DFT results

Formula  Symmetry  Theory  Formation energy per atom [eV/atom]
NiPd₄Al  Cmmm, No. 65  DFT (r2SCAN)  -0.44
Y₂NiSi₂  C2/m, No. 12  DFT (r2SCAN)  -0.86